Simulation summary

Within r2SCAN, Cl on one Mo site paired with F displaced from the center of a second, vacant Mo site in cubic Mo (molybdenum) (space group Im-3m, #229) (supercell with 108 lattice sites) (remark: the two sharing one site, which wasn't tried, may be lower) is found to have a Cl–F interatomic distance (most energetically favourable geometry identified) of 2.41 angstrom.